First-principles data

NbWS4, 2D form / PET-OMat-S (machine-learned potential) / average in-plane Young's modulus Y2D 97.20 N/m
W2SSe3, sheet / DFT (r2SCAN) / average in-plane Young's modulus Y2D 129.4 N/m